Simulation summary

| Crystal | Symmetry | System | experiment | Theory | Result |
|---|---|---|---|---|---|
| GaGeAsSe | P63mc | - | - | r²SCAN+rVV10 | volume 24.5 Å³ per atom |
| Y$_{4}$As$_{3}$Se | I4/mmm | (100)-oriented surface | - | r2SCAN meta-GGA | work function 3.21 eV |
| Pt$_{7}$Si$_{4}$ (platinum silicide) | P$\bar{4}$3m | - | - | r2SCAN meta-GGA | volume 16.3 Å³ per atom |
| Nb4ZnGa9 | Cmmm | spin-orbit: if heavy | - | r2SCAN meta-GGA | logarithmic mean energy of the phonons that couple in r2SCAN, with any correction for spin-orbit coupling 16.0 meV; London penetration depth without defects in r2SCAN, with any correction for spin-orbit coupling 90 nm; coherence length without defects in r2SCAN, with any correction for spin-orbit coupling 121 nm; spread of the superconducting gap over the Fermi surface in r2SCAN, with any correction for spin-orbit coupling 63 %; product of λ and the phonons' mean square energy in r2SCAN, with any correction for spin-orbit coupling 209 meV² |
| La-Ni-Ga compound LaNiGa$_{2}$ | I4$_{1}$/amd | - | - | r2SCAN meta-GGA | shear modulus 48 GPa; Young's modulus 121 GPa |
| Li₃UF₆ | Cmcm | compare: mixture | - | RPBE | volume in RPBE 11.77 Å³ per atom; formation energy in RPBE -3.009 eV per atom; largest moment on an atom in RPBE 2.51 μB |
| Pd$_{5}$CdS (palladium cadmium sulfide) | P4/mmm | - | - | r2SCAN meta-GGA | density 10.25 g/cm³; energy above competing phases -15 meV/atom; cohesive energy 3.84 eV/atom; states at Fermi level 0.34 per eV per atom |
| ZnTiO$_{3}$ (zinc titanium oxide) | P1 | - | ZnTiO3 (R-3): band gap = 3.1 eV, density = 5.12 g/cm³ (298 K) | r²SCANh | calculated least direct gap 3.95 eV; density 5.24 g/cm³ |
| Li$_{3}$PSe$_{4}$ | Pmn2$_{1}$ | - | - | r²SCAN+rVV10 | energy of formation -0.88 eV per atom |
| CaMn$_{2}$Nb$_{3}$O$_{9}$ (calcium manganese niobium oxide) | P3c1 | (10$\bar{1}$0)-oriented surface | - | r2SCAN meta-GGA | surface energy 1.07 J/m² |
| Al$_{2}$PS | P4/mmm | spin-orbit: if heavy | - | r2SCAN meta-GGA | resistivity at 300 K of a square wire 8 nm wide in r2SCAN, with any correction for spin-orbit coupling 16.8 μΩ cm |
| chalcopyrite ZnSiAs2 | I-42d | - | formation enthalpy = -92.9 kJ/mol | r2SCAN meta-GGA | energy of formation -0.28 eV per atom |
| SnIn$_{3}$Ni$_{4}$Zr$_{4}$Li$_{3}$ | R3m | temperature: 300 | - | Boltzmann equation in r²SCAN | mean lattice thermal conductivity at 300 K by the Boltzmann equation in r2SCAN 7.52 W/(m K); lattice thermal conductivity in its worst direction at 300 K by the Boltzmann equation in r2SCAN 7.48 W/(m K); ratio of the best direction's lattice thermal conductivity to the worst's at 300 K by the Boltzmann equation in r2SCAN 1.02; mean width of the phonons, as a share of their frequency, at 300 K by the Boltzmann equation in r2SCAN 0.49 %; share of the lattice thermal conductivity that is tunnelling between modes at 300 K by the Boltzmann equation in r2SCAN 2.36 % |
| Be$_{8}$Mg$_{2}$Se$_{9}$S | P$\bar{4}$m2 | - | - | r²SCAN+rVV10 | net moment 0.00 μB per atom |
| Tl$_{2}$V$_{3}$O$_{7}$ (thallium vanadium oxide) | P31c | - | - | r²SCAN+U | volume 16.2 Å³ per atom |
| Cs$_{2}$Cu$_{5}$NiSe$_{6}$ (cesium copper nickel selenide) | P$\bar{4}$m2 | - | - | r2SCAN meta-GGA | density 5.85 g/cm³; energy above competing phases 15 meV/atom; cohesive energy 3.45 eV/atom; states at Fermi level 0.41 per eV per atom |
| GaSiO$_{2}$N | C2/m | temperature: 300, bands: hse06, carriers: electrons, doping: 19 | - | AMSET (r²SCAN's bands fitted to HSE06's, with spin-orbit coupling) | Seebeck coefficient with 10¹⁹ electrons per cm³ at 300 K by AMSET -156 μV/K; peak power factor with electrons at 300 K by AMSET along the best axis 5.9 μW/(cm K²); ratio of the best axis's peak power factor with electrons at 300 K by AMSET to the worst axis's at that doping 1.5 |
| Sc$_{3}$ZnAl$_{7}$Ge (scandium zinc aluminum germanide) | Cmcm | - | - | r2SCAN meta-GGA | phonon-limited resistivity at 300 K along the best direction in r2SCAN 14.66 μΩ cm |
| CaMg5Ta2O2N6 | P4bm | - | - | r2SCAN meta-GGA | static permittivity 33.6 |
| Zn-Ga-Al compound Zn$_{3}$GaAl$_{5}$ | P3m1 | - | - | linear response in r²SCAN | electron-phonon coupling λ 0.48 |
| Hf-Ta-Mo-Sn compound Hf$_{2}$Ta$_{6}$MoSn$_{3}$ | Cccm | (001)-oriented surface | - | r2SCAN meta-GGA | work function 3.86 eV |
| Hf$_{2}$TiO$_{3}$ (hafnium titanium oxide) | P$\bar{6}$2m | - | - | HSE06 hybrid DFT | calculated band gap 0.00 eV |
| CuAsSe | Pnma | (011)-oriented surface | - | r2SCAN meta-GGA | surface energy 0.40 J/m² |
| Ca$_{2}$TiO$_{3}$ (calcium titanium oxide) | Immm | - | - | r2SCAN meta-GGA | net moment 0.00 μB per atom |
| Cs$_{2}$Cu$_{3}$SnF$_{12}$ (cesium copper tin fluoride) | P2$_{1}$/c | - | - | r2SCAN meta-GGA | shear modulus 19 GPa; Young's modulus 47 GPa |
| TiV$_{3}$C$_{4}$ (titanium vanadium carbide) | R$\bar{3}$m | - | - | r2SCAN meta-GGA | net moment 0.00 μB per atom |
| TiSn$_{6}$O$_{8}$ (titanium tin oxide) | F$\bar{4}$3m | - | - | r2SCAN meta-GGA | energy of formation -1.72 eV per atom |
| Dy$_{6}$WO$_{12}$ (dysprosium tungsten oxide) | P2$_{1}$/c | temperature: 300 | - | Boltzmann equation in PET-OMat, on a structure that the potential relaxed and DFT didn't | mean lattice thermal conductivity at 300 K by the Boltzmann equation in a learned potential 1.21 W/(m K); lattice thermal conductivity in its best direction at 300 K by the Boltzmann equation in a learned potential 1.35 W/(m K); lattice thermal conductivity in its worst direction at 300 K by the Boltzmann equation in a learned potential 1.10 W/(m K); ratio of the best direction's lattice thermal conductivity to the worst's at 300 K by the Boltzmann equation in a learned potential 1.22; mean lattice thermal conductivity with one isotope of each element at 300 K by the Boltzmann equation in a learned potential 1.21 W/(m K); mean width of the phonons, as a share of their frequency, at 300 K by the Boltzmann equation in a learned potential 3.68 % |
| Fe-Co-Al compound Fe$_{2}$Co$_{3}$Al | I4/mmm | - | - | r2SCAN meta-GGA | energy of formation -0.34 eV per atom |
| Fe-Be-Al compound FeBe$_{3}$Al$_{2}$ | P6$_{3}$/mmc | - | - | r2SCAN meta-GGA | energy of formation -0.10 eV per atom |
| Cu-Ag-Zn compound CuAg$_{2}$Zn$_{3}$ | P4/mmm | - | - | DFT (PBEsol) | density 9.26 g/cm³; energy above competing phases 16 meV/atom; states at Fermi level 0.25 per eV per atom |
| Pd$_{4}$Mg$_{3}$YGeSb$_{3}$ | P$\bar{4}$3m | - | - | r²SCAN+rVV10 | redness a* less yellowness b* 34 |